Computed values

| Crystal | Method | Remark | Migration barrier along the step bottom, by hopping [eV] |
|---|---|---|---|
| single W atom adsorbed at the B step edge (triangular microfacet) of Al(111) | r2SCAN+rVV10 | this method missed its lab check on barriers; the adatom is metastable, as it's lower once it enters or rearranges the surface; it may sink or react before it hops; the adatom is partly embedded, or the surface buckles under it | 0.352 |